Simulation summary

| Compound | Space group | Functional | Result | lab value |
|---|---|---|---|---|
| GeBr5Cl | C2 | rev-vdW-DF2 | crystal density 3.46 g/cm3; formation energy with respect to competing phases 107 meV atom⁻¹ | - |
| BaPbI | P4/nmm | r2SCAN+rVV10 | crystal density 6.67 g/cm3; formation energy with respect to competing phases 97 meV atom⁻¹; E_coh per atom 3.51 eV/atom; D(EF) 0.46 per eV per atom | - |
| RuBi4I2 | I4/m | r2SCAN+rVV10 | crystal density 8.25 g/cm3; E_coh per atom 3.05 eV/atom | - |
| LuGaSe2 | R3m | DFT (r2SCAN) | crystal density 6.43 g/cm3; E_coh per atom 4.37 eV/atom | - |
| alpha-quartz-type boron arsenate | - | DFT (r2SCAN) | crystal density 4.00 g/cm3; formation energy with respect to competing phases 30 meV atom⁻¹; E_coh per atom 5.20 eV/atom | density 4.004 g/cm³ (high-pressure trigonal, quartz type, calculated from X-ray cell) |
| LiYSi | P-62m | DFT (r2SCAN) | crystal density 3.40 g/cm3; formation energy with respect to competing phases -68 meV atom⁻¹; E_coh per atom 4.12 eV/atom; D(EF) 0.06 per eV per atom | - |
| HfTiV2Ga2 | Amm2 | DFT (r2SCAN) | crystal density 8.22 g/cm3; E_coh per atom 4.70 eV/atom; D(EF) 0.79 per eV per atom | - |
| YbBi2 | Cmcm | r2SCAN+rVV10 | crystal density 11.19 g/cm3; formation energy with respect to competing phases -31 meV atom⁻¹; E_coh per atom 3.10 eV/atom; D(EF) 0.53 per eV per atom | - |
| CdTlSb | P4/nmm | DFT (r2SCAN) | crystal density 7.97 g/cm3; formation energy with respect to competing phases 35 meV atom⁻¹; E_coh per atom 1.99 eV/atom; D(EF) 0.14 per eV per atom | - |
| 2H-niobium(IV) sulfide | - | rev-vdW-DF2 | crystal density 4.60 g/cm3; formation energy with respect to competing phases -18 meV atom⁻¹; D(EF) 0.92 per eV per atom | density 4.41 g/cm³ (hexagonal) |
| Au2Ga2Te | I4/mmm | DFT-PBEsol | crystal density 11.02 g/cm3; D(EF) 0.39 per eV per atom | - |
| Th3B2C3 | P2/m | DFT-PBEsol | crystal density 10.13 g/cm3; D(EF) 0.33 per eV per atom | density 9.94 g/cm³ (from unit cell) |
| TaNb4Sb2Te2 | Cm | r2SCAN+rVV10 | crystal density 9.00 g/cm3; formation energy with respect to competing phases 8 meV atom⁻¹; E_coh per atom 5.48 eV/atom; D(EF) 0.52 per eV per atom | - |
| Hf6FeBi2 | P-62m | DFT (r2SCAN) | crystal density 13.31 g/cm3; formation energy with respect to competing phases 14 meV atom⁻¹; E_coh per atom 5.47 eV/atom; D(EF) 0.66 per eV per atom | - |
| TcP3 | Pnma | DFT (r2SCAN) | crystal density 5.14 g/cm3; formation energy with respect to competing phases -3 meV atom⁻¹; E_coh per atom 4.63 eV/atom | - |
| LiMgIn2 | I4/mmm | DFT (r2SCAN) | crystal density 5.06 g/cm3; formation energy with respect to competing phases 13 meV atom⁻¹; E_coh per atom 2.27 eV/atom; D(EF) 0.31 per eV per atom | - |
| MoZn2 | Fd-3m | DFT (r2SCAN) | crystal density 9.16 g/cm3; formation energy with respect to competing phases 48 meV atom⁻¹; E_coh per atom 2.87 eV/atom; D(EF) 0.32 per eV per atom | - |
| Li7BaZn | P4/mmm | DFT (r2SCAN) | crystal density 1.86 g/cm3; formation energy with respect to competing phases 62 meV atom⁻¹; E_coh per atom 1.60 eV/atom; D(EF) 0.56 per eV per atom | - |
| NbOCl2 | C2 | r2SCAN+D4 | crystal density 3.63 g/cm3; formation energy with respect to competing phases -38 meV atom⁻¹ | - |
| PdBrCl | P21 | rev-vdW-DF2 | crystal density 5.12 g/cm3; formation energy with respect to competing phases 10 meV atom⁻¹ | - |
| RbLi2LaF6 | P4/mmm | DFT (r2SCAN) | crystal density 4.85 g/cm3; formation energy with respect to competing phases 38 meV atom⁻¹; E_coh per atom 4.94 eV/atom | - |
| KTiF5 | P4/m | DFT (r2SCAN) | crystal density 2.62 g/cm3; formation energy with respect to competing phases 27 meV atom⁻¹; E_coh per atom 4.98 eV/atom | - |
| Li3RhAl2 | P4/mmm | DFT (r2SCAN) | crystal density 3.08 g/cm3; E_coh per atom 3.30 eV/atom; D(EF) 0.436 per eV per atom | - |
| Li4IrH4 | I4/m | r2SCAN+rVV10 | crystal density 4.64 g/cm3; formation energy with respect to competing phases 4 meV atom⁻¹; E_coh per atom 3.05 eV/atom; D(EF) 0.12 per eV per atom | - |
| RaSeCl6 | R-3m | r2SCAN+rVV10 | crystal density 3.99 g/cm3; formation energy with respect to competing phases 39 meV atom⁻¹; E_coh per atom 2.91 eV/atom | - |
| PdIn4 | Im-3m | DFT (r2SCAN) | crystal density 7.50 g/cm3; formation energy with respect to competing phases 116 meV atom⁻¹; E_coh per atom 2.93 eV/atom; D(EF) 0.47 per eV per atom | - |
| Bi4SiTe5 | I4/m | DFT (r2SCAN) | crystal density 7.78 g/cm3; formation energy with respect to competing phases 283 meV atom⁻¹; E_coh per atom 2.46 eV/atom; D(EF) 0.74 per eV per atom | - |
| LaLuSc2O6 | P21/m | DFT (r2SCAN) | crystal density 6.55 g/cm3; E_coh per atom 7.14 eV/atom | - |
| Pd5Tl2Se2 | P4/mmm | r2SCAN+rVV10 | crystal density 10.48 g/cm3; formation energy with respect to competing phases -4 meV atom⁻¹; E_coh per atom 3.94 eV/atom; D(EF) 0.40 per eV per atom | - |
| HfTcH | P4/mmm | DFT-PBEsol | crystal density 12.60 g/cm3; D(EF) 0.46 per eV per atom | - |
| ThAuIn | P-62m | DFT (r2SCAN) | crystal density 12.23 g/cm3; formation energy with respect to competing phases 48 meV atom⁻¹; E_coh per atom 4.60 eV/atom; D(EF) 0.42 per eV per atom | - |
| potassium fluoride (KF) | Pm-3m | DFT (r2SCAN) | crystal density 3.00 g/cm3; formation energy with respect to competing phases 57 meV atom⁻¹; E_coh per atom 3.74 eV/atom | KF (Fm-3m): cohesive energy 3.77 eV per atom (enthalpy of atomisation); KF (halite type, Fm-3m): density 2.524 g/cm³ (X-ray density) |